{"formula": "C2N2Se", "sg": "Cmce", "case": "at 8 GPa", "xc": "r2SCAN+D3(BJ)", "lowest optical-branch frequency at the BZ center (negative for an imaginary mode) [cm^-1]": -31.67}
{"formula": "NaCdPbSb", "sg": "F-43m", "xc": "MACE-MPA-0 (machine-learned potential)", "lowest optical-branch frequency at the BZ center (negative for an imaginary mode) [cm^-1]": 58.78}
{"formula": "indium(II) selenide", "case": "freestanding sheet", "xc": "DFT (PBEsol)", "lowest optical-branch frequency at the BZ center (negative for an imaginary mode) [cm^-1]": 36.38}
{"formula": "Pb4CdS3Se2", "sg": "R3m", "xc": "SevenNet-l3i5 (machine-learned potential)", "lowest optical-branch frequency at the BZ center (negative for an imaginary mode) [cm^-1]": 25.83}
{"formula": "Pt5Cu3", "sg": "P4/mmm", "xc": "MACE-MPA-0 (machine-learned potential)", "lowest optical-branch frequency at the BZ center (negative for an imaginary mode) [cm^-1]": 45.34}
{"formula": "MnFeIr2Co2Pb2", "sg": "P-4m2", "xc": "PET-OMat-S (machine-learned potential)", "lowest optical-branch frequency at the BZ center (negative for an imaginary mode) [cm^-1]": 37.00}
{"formula": "Zr3PtPdNiGa3", "sg": "P-62m", "xc": "MACE-MPA-0 (machine-learned potential)", "lowest optical-branch frequency at the BZ center (negative for an imaginary mode) [cm^-1]": -50.76}
{"formula": "TiRu6Si5", "sg": "Cmmm", "xc": "DFT (PBEsol)", "lowest optical-branch frequency at the BZ center (negative for an imaginary mode) [cm^-1]": 88.76}
{"formula": "Zn4S2SeTe", "sg": "Pm", "xc": "Stillinger-Weber (force field)", "lowest optical-branch frequency at the BZ center (negative for an imaginary mode) [cm^-1]": 80.76}
{"formula": "Sc2MnZrO6", "sg": "R3", "xc": "PET-OMat-S (machine-learned potential)", "lowest optical-branch frequency at the BZ center (negative for an imaginary mode) [cm^-1]": 145.5}
{"formula": "GaBiTe2", "sg": "R-3m", "xc": "DFT (LDA)", "lowest optical-branch frequency at the BZ center (negative for an imaginary mode) [cm^-1]": 53.51}
{"formula": "C3H6Cl6Si3", "sg": "P-1", "case": "at 1 GPa", "xc": "rVV10", "lowest optical-branch frequency at the BZ center (negative for an imaginary mode) [cm^-1]": 50.54}